Computed values

| compound | symmetry | system | theory | remark | result |
|---|---|---|---|---|---|
| ZrSi | P6$_{3}$/mmc | ε$_{biax}$ = -1.6% in the (0001) plane | DFT (PBEsol) | doubtful: the k-mesh, or the interpolation on it, may be too coarse | mean density of states in a window of roughly ±0.2 eV centred on E$_{F}$ 0.411 states/eV per atom; mean Fermi velocity ⟨v$_{F}$⟩ 3.805 10⁵ m/s |
| Ag$_{5}$CuSn$_{2}$ | Pmm2 | ε$_{biax}$ = -2% in the (010) plane | vdW-DF-cx | - | mean density of states in a window of roughly ±0.2 eV centred on E$_{F}$ 0.269 states/eV per atom; average of the two in-plane principal stresses (tension taken as positive) -2.580 GPa |